monoclinic Cu3AgSb4 (space group Cm)
functional: PET-OMat-S (machine-learned potential)
formation enthalpy: 0.13 eV atom⁻¹

orthorhombic SrZn2Al5 (space group Immm)
functional: vdW-DF3-opt2
remark: doubtful: it includes the strain energy of another functional's geometry
formation enthalpy: -0.18 eV atom⁻¹

Pt2Ag (space group P21/m)
functional: GGA-PBEsol
formation enthalpy: 0.01 eV atom⁻¹

trigonal HgGeS (space group P3m1)
functional: HSE06
remark: doubtful: it includes the strain energy of another functional's geometry
formation enthalpy: -0.12 eV atom⁻¹